DFT results

Calculations on Ni-substituting Cl at the [001] symmetric tilt Σ5 (210) grain boundary in CsCl-type NiAl (A = 0.73 nm² per solute) with DFT (r2SCAN) (remark: not checked against measurements) yield a min E_seg vs. substitutional solute in bulk NiAl (E_seg < 0: segregation favored) of -1.43 eV.